Calculated properties

Crystal	Space group	Theory	Result
AlNi6W	P4/mmm	r2SCAN meta-GGA	intraband plasma frequency 2.70 eV; rms electron group velocity at E_F 1.94 ×10⁵ m/s; product of resistivity and mean free path 15.7 ×10⁻¹⁶ Ω m²; minimum unscreened plasma frequency 2.14 eV; highest plasma frequency ω_p in any direction 2.95 eV; ρ × λ (best axis) 12.5 ×10⁻¹⁶ Ω m²
Na2PdSe2O8	P-1	r2SCAN shifted to the HSE06 gap	refractive index in the long-wavelength limit 1.72; electronic part of the relative permittivity (ε_el) 2.97; real refractive index (589 nm) 1.75; Δn (long-wavelength limit) 0.139; 589 nm birefringence 0.155; ν_d 33